Computed values

Within MACE-MPA-0 (machine-learned potential), V5Cr in Cmmm is found to have a formation energy per atom of -0.03 eV per atom.
Hf4C3S in #65 was studied in HSE06 (remark: doubtful: it includes the strain energy of another functional's geometry), where its formation energy per atom equals -1.18 eV per atom.
Hg2OTe in I-42d was studied in TPSS (remark: doubtful: it includes the strain energy of another functional's geometry), where its formation energy per atom equals -0.10 eV per atom.
Within LDA, rock-salt InSe in Fm-3m is found to have a formation energy per atom of -0.45 eV per atom. Experiment gives InSe (phase not stated) a formation enthalpy of -118 kJ/mol (298.15 K).
BaSrCaMgCd2Sb2As2 in #8 (periodic 2/2 multilayer) was studied in PBEsol, where its formation energy per atom equals -0.79 eV per atom.
MoWRhCo in #47 (periodic 2/2 multilayer) was studied in HSE06, where its formation energy per atom equals 0.13 eV per atom.
Within MACE-MPA-0 (machine-learned potential), Cu3Ni3Li2 in R-3m (1 + 1 superlattice) is found to have a formation energy per atom of -0.01 eV per atom.
Within OFR2, Cd2ScN in #166 (remark: doubtful: it includes the strain energy of another functional's geometry) is found to have a formation energy per atom of 0.26 eV per atom.
Ca2CuZn4Ge3 in #115 was studied in PET-OMAD-S (machine-learned potential), where its formation energy per atom equals -0.35 eV per atom.
Within optB88-vdW, CuAgO3 in #5 (periodic 1/1 multilayer) (remark: doubtful: it includes the strain energy of another functional's geometry) is found to have a formation energy per atom of -0.42 eV per atom.
Within HSE06, cubic scandium mononitride is found to have a formation energy per atom of -2.13 eV per atom. As measured, ScN (Fm-3m) has a formation enthalpy of -284.5 kJ/mol (single crystal, 298 K).
Ca2SiGeO6 in Fm-3m (1 + 1 superlattice) was studied in PBEsol, where its formation energy per atom equals -2.66 eV per atom.
GaBiAl2O6 in R3 (2 + 2 superlattice) was studied in MACE-MPA-0 (machine-learned potential), where its formation energy per atom equals -2.31 eV per atom.
Within r2SCAN, Sr3CaAg2Sb2 in #115 is found to have a formation energy per atom of -0.79 eV per atom.
HfBiSb in Pma2 (2 + 2 superlattice) was studied in MS-B86bl, where its formation energy per atom equals -0.23 eV per atom.
Within LDA, Pt3PdCoNiSi3Ge3 in Pm (1 + 1 superlattice) (remark: doubtful: it includes the strain energy of another functional's geometry) is found to have a formation energy per atom of -0.45 eV per atom.